Simulation summary

At the PET-OMAD-S+D3(BJ) (machine-learned potential) level, MgGaAlSe2STe (space group P1) shows an E$_f$ of -0.8 eV/atom.

At the HSE06 level, MgNOY (space group P4/mmm) shows an E$_f$ of -2.2 eV/atom.

At the HSE06 level, KMg$_4$Sb$_3$ (space group R$\bar{3}$m) shows an E$_f$ of -0.6 eV/atom.

At the PBEsol level, MnCd3O4 (space group Pmmm) shows an E$_f$ of -1.1 eV/atom.

At the HSE06 level, Pb$_5$SSe$_3$Te (space group R3m) (remark: doubtful: it includes the strain energy of another functional's geometry) shows an E$_f$ of -0.6 eV/atom.

According to PET-MAD-S 1.6 (machine-learned potential), Al$_2$Ga$_3$P$_2$Sb$_3$ (space group R3m) has an E$_f$ of -0.3 eV/atom.

According to PBEsol, CMoNZr$_2$ (space group C2) has an E$_f$ of -0.9 eV/atom.

At the r2SCAN level, Al$_2$GaMg$_2$ (space group P2/m) shows an E$_f$ of 0.0 eV/atom.